First-principles data

1. perfect crystal of CsCl-type NiAl, uniaxial tensile strain perpendicular to (112) at 0 K, no Poisson contraction or shear, minimal cell precluding slip, positive in tension: RPBE tensile stress at 18% strain 22.7 GPa, tensile stress at 21% strain 23.4 GPa, tensile stress at 24% strain 23.6 GPa, tensile stress at 24.75% strain 23.6 GPa, tensile stress at 25.5% strain 23.6 GPa, tensile stress at 27% strain 23.5 GPa